Simulation summary

## Sr2CuAuIn4 (Amm2, #38)
r²SCAN+rVV10 results
formation energy from the elements: -0.50 eV per atom